{"compound": "B2CS", "space_group": "I-42d, tetragonal", "method": "AM05", "mean electron effective mass [m_e]": 0.36}
{"compound": "CsSrBiBr6", "space_group": "P-31c", "method": "HSE", "formation energy [eV/atom]": -1.6}
{"compound": "CFe2SnW", "space_group": "P4/mmm, tetragonal", "system": "biaxial ε_∥ = +1%, (001) plane", "method": "GGA-PBEsol", "net magnetic moment [μB/atom]": 0.7}
{"compound": "COTe", "space_group": "R3m, rhombohedral", "method": "WC", "remark": "doubtful: it includes the strain energy of another functional's geometry", "formation energy [eV/atom]": 0.0}
{"compound": "CaGeF6", "space_group": "P-31c", "method": "SCAN", "mean electron effective mass [m_e]": 0.68}
{"compound": "ordered BaSe0.8Te0.2", "space_group": "I4/m, tetragonal", "method": "GGA-PBEsol", "remark": "doubtful", "mean electron effective mass [m_e]": 0.35}
{"compound": "Ba3LaZn4", "space_group": "P4/mmm, tetragonal", "method": "mBEEF", "density of states within about 0.2 eV of the Fermi level [states/eV per atom]": 0.772}
{"compound": "K3NbSe2Te2", "space_group": "Fmm2, orthorhombic", "method": "r²SCAN", "calculated smallest direct gap [eV]": 1.541}
{"compound": "AuInNi2Sn4", "space_group": "P-3m1, trigonal", "system": "biaxial ε_∥ = -1%, (11-20) plane", "method": "PET-MAD-S 1.6 (machine-learned potential)", "energy relative to the unstrained cell [meV/atom]": 1.879, "mean in-plane stress, positive in tension [GPa]": -1.509}
{"compound": "Ag2Li7", "space_group": "P-31m, trigonal", "method": "HSE", "remark": "without LO-TO splitting", "highest zone-center phonon frequency [cm-1]": 367}
{"compound": "carbon dioxide", "space_group": "P42/mnm, tetragonal", "method": "SevenNet-l3i5+D3(BJ) (machine-learned potential)", "formation energy [eV/atom]": -1.3}
{"compound": "GeSe2", "space_group": "I-42d", "system": "+1.6% biaxial strain in the (001) plane", "method": "GGA-PBEsol", "volume [Å³/atom]": 27}